Calculated properties

amorphous InGaZnO4 (cooled at 3 K/ps), O atom (bonded to 1 In, 1 Ga and 1 Zn at 1.81 to 2.09 Å), defect-free, quenched sample 5
functional: r2SCAN with semicore states
remark: such values missed their lab check; a learned potential made the glass
quadrupole coupling C_Q of ¹⁷O: 5.04 MHz